Calculations on tetragonal La1 Mg2 Si2 (P4/mmm, #123) with DFT (LDA) yield a density of states within about 0.2 eV of the Fermi energy of 0.337 states/eV per atom. Calculations on monoclinic La1 O8 Sc1 Ta2 (C2, #5) with DFT (PBEsol) yield an electron effective mass of 1.41 m₀.